DFT results

| compound | space group | system | functional | result |
|---|---|---|---|---|
| ZrAl2Si | I-4m2, #119 | - | OFR2 | formation energy -0.5 eV/atom |
| Ti4AlC2Se | P-6m2 | - | SevenNet-l3i5 (machine-learned potential) | shear modulus (Hill average) 73.89 GPa; Young's modulus (Hill average) 187.6 GPa; elastic constant C11 236.7 GPa; elastic constant C12 87.11 GPa; elastic constant C13 84.72 GPa; elastic constant C33 234.4 GPa |
| CaClBr | P2_1/m, #11 | - | optB88-vdW | volume 28 Å³/atom |
| Mo2GaC MAX phase | P6_3/mmc, #194 | -1% biaxial strain in the (0001) plane | r2SCAN meta-GGA | strain normal to the (0001) plane 1.093 % |